- LiFe2Ni3Sb3 [Imm2]: DFT (r2SCAN) D_calc 7.36 g cm⁻³, E_compound − E_competing phases 37 meV per atom, atomization energy per atom 3.85 eV/atom, DOS at the Fermi level 0.19 per eV per atom
- Ta3V [Pm]: DFT (r2SCAN) D_calc 14.38 g cm⁻³, E_compound − E_competing phases 30 meV per atom, atomization energy per atom 7.16 eV/atom, DOS at the Fermi level 0.76 per eV per atom
- InOsO4 [P21/c]: DFT (r2SCAN) D_calc 8.64 g cm⁻³, E_compound − E_competing phases 1 meV per atom, atomization energy per atom 5.05 eV/atom
- Fe2Ti3N3 [I4/mmm]: DFT (r2SCAN) D_calc 6.04 g cm⁻³, atomization energy per atom 6.12 eV/atom, DOS at the Fermi level 0.38 per eV per atom
- BaPrInTiO6 [Pc]: DFT (r2SCAN) D_calc 6.68 g cm⁻³, E_compound − E_competing phases 25 meV per atom
- CaZn3S4 [Cmc21], no spin: DFT (r2SCAN) D_calc 3.66 g cm⁻³, atomization energy per atom 3.61 eV/atom
- La2CuAlO6 [R32]: r2SCAN+U D_calc 6.85 g cm⁻³, E_compound − E_competing phases 27 meV per atom
- Sr3BiO5 [P1]: DFT (r2SCAN) D_calc 5.92 g cm⁻³, E_compound − E_competing phases 31 meV per atom, atomization energy per atom 4.85 eV/atom
- TiRu2 [P-3m1]: DFT (r2SCAN) D_calc 9.71 g cm⁻³, E_compound − E_competing phases 380 meV per atom, atomization energy per atom 5.94 eV/atom, DOS at the Fermi level 1.19 per eV per atom
- NiTiB6N6F6 [P-3]: r2SCAN+rVV10 D_calc 3.01 g cm⁻³, E_compound − E_competing phases 21 meV per atom, atomization energy per atom 6.18 eV/atom, DOS at the Fermi level 0.00 per eV per atom
- InGe3N3 [P21/m]: DFT (r2SCAN) D_calc 5.76 g cm⁻³, E_compound − E_competing phases 78 meV per atom, atomization energy per atom 4.10 eV/atom, DOS at the Fermi level 0.09 per eV per atom
- LaBN2 [R-3c]: r2SCAN+rVV10 D_calc 5.72 g cm⁻³, E_compound − E_competing phases 19 meV per atom, atomization energy per atom 6.63 eV/atom
- InHf3N5 [P63/mmc]: DFT (r2SCAN) D_calc 9.49 g cm⁻³, E_compound − E_competing phases 145 meV per atom, atomization energy per atom 6.38 eV/atom
- BiSnGeO5 [P4/mmm]: r2SCAN+rVV10 D_calc 6.78 g cm⁻³, E_compound − E_competing phases 317 meV per atom, atomization energy per atom 4.47 eV/atom, DOS at the Fermi level 0.09 per eV per atom
- AgCu2PO4 [P4/nmm]: r2SCAN+rVV10 D_calc 6.03 g cm⁻³, E_compound − E_competing phases 138 meV per atom, atomization energy per atom 4.55 eV/atom, DOS at the Fermi level 0.29 per eV per atom
- YHf3N3 [R-3m]: DFT (r2SCAN) D_calc 11.29 g cm⁻³, E_compound − E_competing phases 13 meV per atom, atomization energy per atom 7.07 eV/atom, DOS at the Fermi level 0.28 per eV per atom